When Cu2Ba4HgZnO8 (I4/mmm) is calculated with revTPSS (remark: doubtful: it includes the strain energy of another functional's geometry), the energy relative to the composition-weighted average of HgBa2CuO4 and ZnBa2CuO4 in their P4/mmm forms is 0.986 meV per atom.